DFT results

Compound; Space group; Theory; Result; measured
YIG (Y3Fe5O12); -; DFT (LDA); lattice constant a 12.087 Å; a = 12.376 Å
cohenite (Fe3C); -; BLYP; spin moment of Fe 1.89 μB; -
cristobalite-like BPO4; -; DFT-PBEsol; "lattice constant a 4.380 Å; lattice constant c 6.667 Å"; a = 4.34, c = 6.65 Å (tetragonal, grown by chemical transport)
Ni2Si; Pnma, orthorhombic; optB88-vdW; bulk modulus 182 GPa; bulk modulus = 147 GPa (orthorhombic Pbnm, x-ray diffraction)